LaCu6Si2 [P4/mmm] was studied in r2SCAN, where its formation energy from the elements equals -0.30 eV atom⁻¹.
Within r2SCAN+D3(BJ), Sb substituting for S in 1T-NbS2 [P-3m1] (1 in 18) is found to have a substitutional energy of 2.11 eV.
Within optB86b-vdW, P substituting for C in Sc5C [R-3m] (1 in 4) is found to have a density of states within about 0.4 eV of the Fermi energy of 1.401 states/eV per atom.
Ge on the Bi site in a sheet of SiBiTe$_{3}$ (1 of 6 replaced) was studied in r2SCAN, where its substitutional energy equals 1.10 eV.
A neutral vacancy on the Al sublattice in monoclinic Al$_{2}$InSc$_{3}$N$_{6}$ [P2/m] (24-atom supercell, elemental reference states) was studied in r2SCAN (remark: doubtful: the cell, or its vacuum, may be too small for this result), where its E$_{form}$ equals 5.94 eV.
Within HSE06, the (110) facet of tetragonal Cu$_{5}$Au$_{4}$Ni [P4/mmm] (film thickness 6.2 Å) (remark: doubtful: it includes the strain energy of another functional's geometry) is found to have a surface energy γ of 1.27 J/m^2.
The (100) surface of MgIrZn2 [I4/mmm] (7.6 Å film) was studied in r2SCAN+SOC, where its WF equals 4.16 eV.
Ba4SiGeTe8 [Pm] was studied in GAM (remark: doubtful), where its CBM effective mass equals 0.43 m0.